First-principles data

Task: estimate the r²SCAN result for Ti6CuSb2 (P-62m).
Answer: average Bader charge of Ti 1.00 e, average Bader charge of Cu -2.25 e and average Bader charge of Sb -1.89 e

Q: What does r²SCAN give for monoclinic calcium pyrotantalate (P2_1)?
A: The average Bader charge of Ca is 1.63 e, the average Bader charge of Ta is 2.99 e and the average Bader charge of O is -1.32 e.

Task: estimate the r²SCAN result for TaFeCo (Imma).
Answer: average Bader charge of Ta 0.90 e, average Bader charge of Fe -0.27 e and average Bader charge of Co -0.63 e

Task: estimate the r²SCAN+rVV10 result for orthorhombic Ba4SbS2 (Cmcm).
Answer: average Bader charge of Ba 1.27 e, average Bader charge of Sb -1.90 e and average Bader charge of S -1.50 e

Task: estimate the r²SCAN result for cubic PdAgZn2 (Fm-3m).
Answer: average Bader charge of Pd -0.59 e, average Bader charge of Ag -0.22 e and average Bader charge of Zn 0.40 e

Q: What does r²SCAN+U give for triclinic Mn(SO4)F (P-1)?
A: The average Bader charge of Mn is 2.01 e, the average Bader charge of S is 4.12 e, the average Bader charge of O is -1.36 e and the average Bader charge of F is -0.70 e.

Task: estimate the r²SCAN result for La2Rh3 (Cmce).
Answer: average Bader charge of La 1.37 e and average Bader charge of Rh -0.91 e

Task: estimate the r²SCAN result for KNbO3 (Amm2).
Answer: average Bader charge of K 0.84 e, average Bader charge of Nb 2.85 e and average Bader charge of O -1.23 e

Task: estimate the r²SCAN+U result for monoclinic CuHfF6 (C2/m).
Answer: average Bader charge of Cu 1.54 e, average Bader charge of Hf 2.94 e and average Bader charge of F -0.75 e

Task: estimate the r²SCAN result for monoclinic Y6AsP2Se3 (C2/m).
Answer: average Bader charge of Y 1.78 e, average Bader charge of As -1.96 e, average Bader charge of P -2.08 e and average Bader charge of Se -1.52 e

Q: What does r²SCAN+rVV10 give for trigonal GST?
A: The average Bader charge of Ge is 0.35 e, the average Bader charge of Sb is 0.55 e and the average Bader charge of Te is -0.36 e.

Task: estimate the r²SCAN+U result for triclinic MgIn2VO6 (P1).
Answer: average Bader charge of Mg 1.76 e, average Bader charge of In 1.96 e, average Bader charge of V 2.23 e and average Bader charge of O -1.32 e

Q: What does r²SCAN give for tetragonal ZrPd4Zn2Ga (P4/mmm)?
A: The average Bader charge of Zr is 1.74 e, the average Bader charge of Pd is -0.74 e, the average Bader charge of Zn is 0.32 e and the average Bader charge of Ga is 0.57 e.

Q: What does r²SCAN give for tetragonal BaZn12 (I4/mmm)?
A: The average Bader charge of Ba is 1.09 e and the average Bader charge of Zn is -0.09 e.

Q: What does r²SCAN+rVV10 give for rhombohedral ordered RbI0.625Br0.375 (R-3m)?
A: The average Bader charge of Rb is 0.83 e, the average Bader charge of I is -0.82 e and the average Bader charge of Br is -0.85 e.

Task: estimate the r²SCAN result for tetragonal CoCu3Be4 (P4/mmm).
Answer: average Bader charge of Co -2.16 e, average Bader charge of Cu -1.26 e and average Bader charge of Be 1.48 e

Task: estimate the r²SCAN result for rhombohedral YPt4Ga2Al (R-3m).
Answer: average Bader charge of Y 1.87 e, average Bader charge of Pt -1.37 e, average Bader charge of Ga 0.70 e and average Bader charge of Al 2.23 e

Q: What does r²SCAN+rVV10 give for triclinic C6H20CuN10 (P-1)?
A: The average Bader charge of Cu is 1.06 e, the average Bader charge of C is 0.22 e, the average Bader charge of N is -0.62 e and the average Bader charge of H is 0.19 e.

Task: estimate the r²SCAN+U result for triclinic Sc2V3O8 (P-1).
Answer: average Bader charge of Sc 2.12 e, average Bader charge of V 2.02 e and average Bader charge of O -1.29 e

Q: What does r²SCAN give for Li5Br4Cl (P3m1)?
A: The average Bader charge of Li is 0.90 e, the average Bader charge of Br is -0.90 e and the average Bader charge of Cl is -0.91 e.

Task: estimate the r²SCAN+rVV10 result for monoclinic Cs2NaBP2 (C2/m).
Answer: average Bader charge of Cs 0.74 e, average Bader charge of Na 0.82 e, average Bader charge of B -1.07 e and average Bader charge of P -0.62 e

Task: estimate the r²SCAN+rVV10 result for monoclinic Cs2CrSe2S (C2/c).
Answer: average Bader charge of Cs 0.79 e, average Bader charge of Cr 1.30 e, average Bader charge of Se -0.91 e and average Bader charge of S -1.05 e

Q: What does r²SCAN+rVV10 give for tetragonal K5CuO2S (P4/mmm)?
A: The average Bader charge of K is 0.79 e, the average Bader charge of Cu is 0.29 e, the average Bader charge of O is -1.34 e and the average Bader charge of S is -1.56 e.

Q: What does r²SCAN+U give for MgFeP2O7 (P-1)?
A: The average Bader charge of Mg is 1.79 e, the average Bader charge of Fe is 1.54 e, the average Bader charge of P is 3.89 e and the average Bader charge of O is -1.59 e.

Task: estimate the r²SCAN+rVV10 result for C15H12O7 (P-1).
Answer: average Bader charge of C 0.44 e, average Bader charge of H 0.14 e and average Bader charge of O -1.18 e

Task: estimate the r²SCAN result for tetragonal Y2AsSe (I4_1/amd).
Answer: average Bader charge of Y 1.77 e, average Bader charge of As -1.98 e and average Bader charge of Se -1.56 e

Q: What does r²SCAN give for LaY2Mg3Ir2Pd (Amm2)?
A: The average Bader charge of La is 1.28 e, the average Bader charge of Y is 1.62 e, the average Bader charge of Mg is 1.40 e, the average Bader charge of Ir is -2.80 e and the average Bader charge of Pd is -3.11 e.

Task: estimate the r²SCAN+rVV10 result for Tl4AtBr3 (Cmmm).
Answer: average Bader charge of Tl 0.63 e, average Bader charge of At -0.50 e and average Bader charge of Br -0.68 e

Q: What does r²SCAN give for AgSn5 (Cmmm)?
A: The average Bader charge of Ag is -0.24 e and the average Bader charge of Sn is 0.05 e.

Task: estimate the r²SCAN result for tetragonal Sc5Ir4Au (P4/mmm).
Answer: average Bader charge of Sc 1.63 e, average Bader charge of Ir -1.71 e and average Bader charge of Au -1.34 e

Task: estimate the r²SCAN result for tetragonal Sc5HfRh4 (P4/mmm).
Answer: average Bader charge of Sc 1.50 e, average Bader charge of Hf -0.82 e and average Bader charge of Rh -1.66 e

Q: What does r²SCAN+U+rVV10 give for Rb6MnI8 (R-3)?
A: The average Bader charge of Rb is 0.82 e, the average Bader charge of Mn is 1.24 e and the average Bader charge of I is -0.77 e.